[DFT-r2SCAN] Ni4YbCaGe2 in P-6m2, No. 187: magnitude of e²qQ/h at the Ge site = 62.0 MHz, frequency of the uppermost Ge NQR line = 10.3 MHz
[r2SCAN+rVV10] SrNiC in P4/nmm: magnitude of e²qQ/h at the Ni site = 3.13 MHz, frequency of the uppermost Ni NQR line = 1.57 MHz, C-site Vzz = 0.34 ×10²¹ V/m², asymmetry parameter η of the C EFG tensor = 0.00
[r2SCAN+U] URbGeO5 in C2/c, No. 15: magnitude of e²qQ/h at the Ge site = 7.35 MHz, frequency of the uppermost Ge NQR line = 1.18 MHz
[r2SCAN+rVV10] NpSc3Cs3Se8 in R-3m, No. 166: magnitude of e²qQ/h at the Sc site = 1.52 MHz, frequency of the uppermost Sc NQR line = 0.319 MHz
[DFT-r2SCAN] CsCoHfS3 in P21/m: magnitude of e²qQ/h at the Co site = 18.7 MHz, frequency of the uppermost Co NQR line = 3.95 MHz, Hf-site Vzz = 4.63 ×10²¹ V/m², asymmetry parameter η of the Hf EFG tensor = 0.95, magnitude of e²qQ/h at the Hf site = 377 MHz, frequency of the uppermost Hf NQR line = 72.9 MHz
[r2SCAN+U] MoSbO5 in P21/c: magnitude of e²qQ/h at the Sb site = 124 MHz, frequency of the uppermost Sb NQR line = 36.8 MHz
[DFT-r2SCAN] Ti2ZrScSb2 in I4mm, No. 107: magnitude of e²qQ/h at the Zr site = 27.7 MHz, frequency of the uppermost Zr NQR line = 8.30 MHz, Ti-site Vzz = -2.42 ×10²¹ V/m², asymmetry parameter η of the Ti EFG tensor = 0.30, magnitude of e²qQ/h at the Ti site = 14.5 MHz, frequency of the uppermost Ti NQR line = 3.07 MHz
[DFT-r2SCAN] TiZrPbRaO6 in P4mm, No. 99: magnitude of e²qQ/h at the Zr site = 56.5 MHz, frequency of the uppermost Zr NQR line = 16.9 MHz, Ti-site Vzz = -4.45 ×10²¹ V/m², asymmetry parameter η of the Ti EFG tensor = 0.00, magnitude of e²qQ/h at the Ti site = 26.6 MHz, frequency of the uppermost Ti NQR line = 5.70 MHz
[DFT-r2SCAN] Nb5AlAs2 in I4/mcm: magnitude of e²qQ/h at the As site = 82.7 MHz, frequency of the uppermost As NQR line = 42.8 MHz
[DFT-r2SCAN] Li2LaPuO2Se2 in P4mm: magnitude of e²qQ/h at the La site = 42.1 MHz, frequency of the uppermost La NQR line = 8.98 MHz, O-site Vzz = -1.44 ×10²¹ V/m², asymmetry parameter η of the O EFG tensor = 0.68, magnitude of e²qQ/h at the O site = 0.889 MHz, frequency of the uppermost O NQR line = 0.248 MHz
[DFT-r2SCAN] GaPd4Ba4 in P4_2/n, No. 86: magnitude of e²qQ/h at the Pd site = 171 MHz, frequency of the uppermost Pd NQR line = 48.5 MHz, Ga-site Vzz = 4.09 ×10²¹ V/m², asymmetry parameter η of the Ga EFG tensor = 0.00, magnitude of e²qQ/h at the Ga site = 16.9 MHz, frequency of the uppermost Ga NQR line = 8.45 MHz
[r2SCAN+rVV10] ZnCaSrSb2 in Cmc2_1, No. 36: magnitude of e²qQ/h at the Ca site = 1.21 MHz, frequency of the uppermost Ca NQR line = 0.258 MHz, Zn-site Vzz = 2.09 ×10²¹ V/m², asymmetry parameter η of the Zn EFG tensor = 0.58, magnitude of e²qQ/h at the Zn site = 6.17 MHz, frequency of the uppermost Zn NQR line = 1.75 MHz
[DFT-r2SCAN] Zr2Co2In in P4/mbm: magnitude of e²qQ/h at the Co site = 43.6 MHz, frequency of the uppermost Co NQR line = 9.33 MHz, In-site Vzz = 11.2 ×10²¹ V/m², asymmetry parameter η of the In EFG tensor = 0.00, magnitude of e²qQ/h at the In site = 210 MHz, frequency of the uppermost In NQR line = 34.9 MHz
[DFT-r2SCAN] LaMg2TaN4 in Pmn21: magnitude of e²qQ/h at the Mg site = 3.20 MHz, frequency of the uppermost Mg NQR line = 0.913 MHz, Ta-site Vzz = 15.7 ×10²¹ V/m², asymmetry parameter η of the Ta EFG tensor = 0.49, magnitude of e²qQ/h at the Ta site = 1200 MHz, frequency of the uppermost Ta NQR line = 251 MHz
[r2SCAN+rVV10] C9H7NO in P2_1/c, No. 14: magnitude of e²qQ/h at the N site = 2.96 MHz, frequency of the uppermost N NQR line = 2.53 MHz
[r2SCAN+rVV10] C10H12BrNO3S in P2_1, No. 4: magnitude of e²qQ/h at the S site = 4.74 MHz, frequency of the uppermost S NQR line = 2.39 MHz, Br-site Vzz = 75.1 ×10²¹ V/m², asymmetry parameter η of the Br EFG tensor = 0.11, magnitude of e²qQ/h at the Br site = 561 MHz, frequency of the uppermost Br NQR line = 281 MHz
[r2SCAN+U] NpLi6RbO6 in R-3m, No. 166: magnitude of e²qQ/h at the Li site = 0.220 MHz, frequency of the uppermost Li NQR line = 0.111 MHz, O-site Vzz = 1.14 ×10²¹ V/m², asymmetry parameter η of the O EFG tensor = 0.42, magnitude of e²qQ/h at the O site = 0.704 MHz, frequency of the uppermost O NQR line = 0.205 MHz
[DFT-r2SCAN] Zn3Mg6Ca2 in P-62m, No. 189: magnitude of e²qQ/h at the Zn site = 3.79 MHz, frequency of the uppermost Zn NQR line = 1.09 MHz
[DFT-r2SCAN] Pt5NiSb in P4/mmm, No. 123: magnitude of e²qQ/h at the Sb site = 93.2 MHz, frequency of the uppermost Sb NQR line = 28.0 MHz
[r2SCAN+U] CuCaP4O12 in C2/c, No. 15: magnitude of e²qQ/h at the Cu site = 147 MHz, frequency of the uppermost Cu NQR line = 74.5 MHz
[DFT-r2SCAN] MgCaSi2 in Pnma, No. 62: magnitude of e²qQ/h at the Mg site = 2.73 MHz, frequency of the uppermost Mg NQR line = 0.755 MHz
[DFT-r2SCAN] apatite-type Sr5As3O12Cl: magnitude of e²qQ/h at the Cl site = 5.11 MHz, frequency of the uppermost Cl NQR line = 2.56 MHz
[r2SCAN+rVV10] C16H13BrO2S in P-1, No. 2: magnitude of e²qQ/h at the Br site = 550 MHz, frequency of the uppermost Br NQR line = 276 MHz
[r2SCAN+U] CrIn2MgF6 in I4/mmm, No. 139: magnitude of e²qQ/h at the In site = 11.2 MHz, frequency of the uppermost In NQR line = 1.87 MHz, Cr-site Vzz = 9.88 ×10²¹ V/m², asymmetry parameter η of the Cr EFG tensor = 0.00, magnitude of e²qQ/h at the Cr site = 35.8 MHz, frequency of the uppermost Cr NQR line = 17.9 MHz
[DFT-r2SCAN] Nb2TaHfC4 in P2/m, No. 10: magnitude of e²qQ/h at the Ta site = 383 MHz, frequency of the uppermost Ta NQR line = 80.2 MHz
[r2SCAN+U] LiTiP2O7 in P21: magnitude of e²qQ/h at the Ti site = 44.8 MHz, frequency of the uppermost Ti NQR line = 9.53 MHz
[DFT-r2SCAN] Al2SrBaGe2 in P-3m1, No. 164: magnitude of e²qQ/h at the Sr site = 4.88 MHz, frequency of the uppermost Sr NQR line = 0.814 MHz, Al-site Vzz = 0.10 ×10²¹ V/m², asymmetry parameter η of the Al EFG tensor = 0.00, magnitude of e²qQ/h at the Al site = 0.347 MHz, frequency of the uppermost Al NQR line = 0.104 MHz
[DFT-r2SCAN] NaCaY(SO4)3 in R3c: magnitude of e²qQ/h at the S site = 2.75 MHz, frequency of the uppermost S NQR line = 1.49 MHz
[r2SCAN+rVV10] CsThBS4 in P21/m: magnitude of e²qQ/h at the Th site = 2231 MHz, frequency of the uppermost Th NQR line = 625 MHz, B-site Vzz = 0.36 ×10²¹ V/m², asymmetry parameter η of the B EFG tensor = 0.82, magnitude of e²qQ/h at the B site = 0.356 MHz, frequency of the uppermost B NQR line = 0.197 MHz
[r2SCAN+U] CuCa2Po4O10Cl2 in P-1, No. 2: magnitude of e²qQ/h at the Cu site = 61.8 MHz, frequency of the uppermost Cu NQR line = 31.0 MHz, Cl-site Vzz = -3.42 ×10²¹ V/m², asymmetry parameter η of the Cl EFG tensor = 0.45, magnitude of e²qQ/h at the Cl site = 6.76 MHz, frequency of the uppermost Cl NQR line = 3.49 MHz
[DFT-r2SCAN] SnMnTi in P6_3/mmc, No. 194: magnitude of e²qQ/h at the Mn site = 24.1 MHz, frequency of the uppermost Mn NQR line = 7.22 MHz, Sn-site Vzz = 10.5 ×10²¹ V/m², asymmetry parameter η of the Sn EFG tensor = 0.00
[DFT-r2SCAN] Ni5ZrSb in P4/mmm, No. 123: magnitude of e²qQ/h at the Sb site = 14.0 MHz, frequency of the uppermost Sb NQR line = 4.21 MHz